crystal	symmetry	theory	result
RbCr(PO4)2	P-3	HSE06 hybrid DFT	computed electronic band gap 0.00 eV
La2MgSn8	P4/mmm	r2SCAN meta-GGA	free-carrier plasma frequency 5.25 eV; rms band velocity at the Fermi level 7.62 ×10⁵ m/s; resistivity–mean free path product (ρλ) 14.8 ×10⁻¹⁶ Ω m²; lowest Drude plasma frequency 4.82 eV; ω_p,max 5.46 eV; ρλ product along the best axis 13.9 ×10⁻¹⁶ Ω m²